## amorphous InGaZnO4, O atom (bonded to 1 In, 2 Ga and 1 Zn; 3.53 Å from the defect) at an O vacancy holding one H (charge +1; as H on metal; the missing O was bonded to 1 In, 1 Ga and 1 Zn; nearest metals Ga at 1.7 Å, Zn at 2.1 Å, In at 2.3 Å, Zn at 2.8 Å and Zn at 3.0 Å)
DFT (r2SCAN) results
remark: such values missed their lab check; a learned potential made the glass
¹⁷O quadrupolar coupling constant C_Q: -3.39 MHz
electric-field-gradient (EFG) asymmetry η: 0.56